DFT results

formula	symmetry	system	method	density of states within about 0.4 eV of the Fermi energy [states/eV per atom]
HfSi8Ti3	C222	vanadium replacing Ti (site 2 of 2), 1 of 6 replaced	DFT-LDA	0.307
Al2AsIn2Sb3	R3m	-	DFT-LDA	0.052